Calculated properties

1. 4H-CSi (space group #186), substitutional platinum impurity at the silicon site (Pt_Si), 4H polytype, charge +1, spin 1/2, on the hexagonal site of Si, about Cs symmetry, nucleus: Pt with 4 C at 2.01 to 2.07 Å, part of the defect and with the most spin: DD-PBE0 on HSE06 geometries net spin within the atom's Voronoi cell 0.296 electrons